First-principles data

At the HSE06 level, Mg3CdTi4N8 (P1) (remark: doubtful: the cell and its end members may not have kept one structure) shows an energy of mixing from CdTiN2 and MgTiN2 in the Pna21 structure of 29.22 meV/atom.